Calculated properties

free-standing Hf0.5Zr0.5O2 slab (parent phase: tetragonal P42/nmc, orientation: (100), cation layers: 8), Miller indices w.r.t. a = 3.6, b = 3.6, c = 5.2 Å, alternating Hf/Zr planes, 1×(3O→2N) per face, 37 Å² cell | LDA on r2SCAN+rVV10 geometries (remark: not checked against measurements; it may have no barrier to the lower form; only metastable) | surface energy (mean of both faces, relative to the crystal and free NH3 and H2O at 0 K): 3.66 J/m2 | energy with respect to the bulk monoclinic (P21/c) phase and isolated NH3 and H2O molecules at 0 K: 1144.6 meV per cation | magnitude of the vacuum potential step across the slab: 0.26 eV